Computed values

compound  symmetry  system  theory  remark  substitution energy [eV]
NbIrCo2 intermetallic  P4/mmm  Fe_Co, site fraction 1/16  r²SCAN  doubtful  -0.69
Pb2TiNbO6 (lead titanium niobium oxide)  P4/mmm  Sn_Pb, site fraction 1/8  r²SCAN  -  0.60
Fr2VOF5  I4mm  N_O, site fraction 1/4  GAM  doubtful: it includes the strain energy of another functional's geometry  5.24
beta-SeO2  Pmc2_1  Ir_Se (site 2 of 2), site fraction 1/8  GGA-PBEsol  doubtful: it includes the strain energy of another functional's geometry  2.07